Formula; System; Functional; Remark; ΔE_uptake of the ligand [eV]
fluorinated (-111) facet of m-HfO2 carrying 18.3 F per square nanometre; "reaction Hf(HCOO)* + F* + HCOOH(g) → Hf(HCOO)2* + HF(g) at a top Hf atom (originally bonded to 6 F; already out on the surface, 6.3 Å from its lattice site), in a rebuilt form of the surface, 1.31 nm² cell"; ωB97M-V//r²SCAN+rVV10; "not checked against measurements; includes a rearrangement of the surface; the surface has many rebuilt forms, and lower ones may exist; the surface is metastable, as it has a lower form"; -0.53